(001)-oriented Co1 Ni1 Si4 surface (No. 12), 12.8-Å-thick slab
functional: DFT (LDA)
N(E) within ~0.2 eV of E_F: 0.358 states/eV per atom